Computed values

| Compound | Space group | Case | Functional | Remark | Result |
|---|---|---|---|---|---|
| cubic C (carbon) | #227 | sulfur–hydrogen complex (S_C–H_i), charge +1, C3v symmetry, local vibrational mode: the highest of 2, mainly a stretch of S-H | PBEsol at r²SCAN's lattice | - | harmonic wavenumber 3029 cm-1 |
| fifth transition state in the aqueous cleavage of the Si-N bond of SiF3-NHSiH3 (a cluster model of silicon nitride) by H3PO4 | - | 4 further explicit waters, etchant at 1 mol/L, associative path; at this point: Si-N breaks | B3LYP-D4/C-PCM | - | Si-N distance (bond to the leaving group) 3.369 Å; magnitude of the imaginary frequency 51 cm-1 |
| pair of parallel-oriented MoSi2N4 septuple layers stacked AbBcBbA BcCaCcB from bottom to top | - | -2% equibiaxial strain, bottom-up stacking notation, uppercase anions | HSE06 on r²SCAN+rVV10 geometries | not checked against measurements | valence band maximum relative to the vacuum above (at Γ) -6.044 eV; share of the valence band maximum on layer 1 from the bottom 86 %; share of the valence band maximum on layer 2 from the bottom 14 %; conduction band minimum relative to the vacuum above (at K) -3.216 eV; share of the conduction band minimum on layer 1 from the bottom 0.00 %; share of the conduction band minimum on layer 2 from the bottom 100 % |
| As at the Cu(111)/Ru(0001) coincidence interface | - | area per solute 0.72 nm², surface cell ratio 13:12, relative rotation 16.1°, residual Ru strain -2.7% / -2.7% | GGA-PBEsol | the same calculation in r2SCAN missed its lab check; an idealized interface, with no sites tried inside the Ru; the conductor would break within itself first | Rice-Wang change in the work of separation per solute atom (negative if embrittling) (solute on the Ru fracture surface) -1.47 eV |